Simulation summary

rutile GeO2 in P4_2/mnm, tetragonal, Cd substitutional on Ge (Cd_Ge), in its lowest form at each charge / DD-r2SCAN (remark: not checked against measurements) / trace of the relaxation volume tensor for q = -2, E_F at the VBM: 15.6 Å^3 / relaxation volume for q = -2, E_F at the CBM: -1.1 Å^3 / rate of change of the formation energy with equibiaxial tensile strain in (001), charge -2, Fermi level at the top of the valence band: -311 meV/% / strain sensitivity of the charged-state formation energy at the VBM, q = -2, uniaxial tensile stress along [100], signed per unit tensile strain: -81 meV/%